Simulation summary

r2SCAN+rVV10 predicts that C4H16N2O8S2Zn in C2/m has a first-neighbor distance r(N–H) of 1.02 Å, a first-neighbor distance r(H–C) of 1.09 Å, a first-neighbor distance r(O–S) of 1.46 Å and a first-neighbor distance r(Zn–O) of 1.96 Å.